Calculations on a Si dangling bond (backed by one Ge, one O and one Si) with B in place of the Si near the interface of SiO2 on Si0.5Ge0.5(001) strained to Si (0.7 Å into the Si0.5Ge0.5 from interface 2) with HISS (remark: one site in one model; shallow levels aren't counted) yield a charge state stable throughout the band gap of Si0.5Ge0.5 of 0.00 e.